First-principles data

Formula & Space group & System & measured & Theory & Remark & Result \\
\hline
Cd3MgZn2O6 & P31m & (10-10) surface, 15.2 Å film & - & DFT (PBEsol) & - & CBM depth below vacuum 5.09 eV \\
AlB2-type MgB2 & P6/mmm & (11-20) surface, 7.6 Å film & - & DFT-LDA & - & ⟨d$_{NN}$⟩ 1.904 angstrom; film thickness measured between the outermost atomic centers 6.273 angstrom; shortest nearest-neighbor distance 1.568 angstrom \\
AgAu$_3$Cu$_2$Sn$_2$ & Pm, #6 & - & - & PET-OMAD-S (machine-learned potential) & - & θ$_D$^el 162.9 K \\
monoclinic ZrO2 & P21/c & (100) surface, 10.1 Å film & - & DFT (PBEsol) & - & ionization potential (IP) 7.29 eV \\
tetrataenite (FeNi) & - & (110) surface plane, film 10.5 angstroms in thickness & - & DFT (PBE) & - & net spin moment 1.68 μB per atom \\
Al$_2$NP & P3m1, #156 & with -2% equibiaxial strain parallel to (0001) in the ordered crystal's frame & - & DFT (PBEsol) & - & cell parameter a 3.390 angstrom; c lattice constant 5.820 angstrom \\
Ni2AlAs & Pmn21 & (100) surface, 7.0 Å film & - & DFT (PBE) & - & γ$_{surf}$ 1.38 J m-2 \\
BaO$_6$SrTi$_2$ & Amm2, #38 & $\mathrm{P_{O}}$ center (site 3 of 3), dopant: P, 8.33% & Ba0.5Sr0.5TiO3 (alloy, Pm-3m): optical gap = 3.05 eV (film, spin-coated at 5500 rpm on Si, annealed at 850 C, Tauc plot from reflectance) & DFT (PBE) & - & calculated largest gap near E$_F$ 0.652 eV; calculated E$_{gap}$ (HOMO-LUMO) 0.000 eV \\
Se$_2$Si & Ibam, #72 & $\mathrm{V_{Se}}$[0] center, Si-rich limit, 36-atom supercell & - & PBEsol+D3(BJ) & doubtful: it includes the strain energy of another functional's geometry & energy of formation 1.66 eV \\
HfTiGe2Si2 & F222 & (110) surface, 4.3 Å film & - & DFT (PBEsol) & - & ⟨d$_{NN}$⟩ 2.456 angstrom; film thickness measured between the outermost atomic centers 2.898 angstrom; shortest nearest-neighbor distance 2.415 angstrom \\
Pt2SSe2Te & P3m1 & Cl substituting for S, 1 in 4 & - & PBE+D3(BJ) & - & cell parameter a 3.808 angstrom; c lattice constant 9.749 angstrom; average distance from the dopant site to its 3 nearest neighbors 2.652 angstrom; relative variation of the volume per atom 1.684 % \\
Al$_2$GaIn$_2$N$_5$ & R3m, #160 & $\mathrm{Ge_{In}}$ center (site 2 of 2), on 1 of 6 sublattice sites & - & MACE-MPA-0 (machine-learned potential) & - & substitutional energy -1.14 eV \\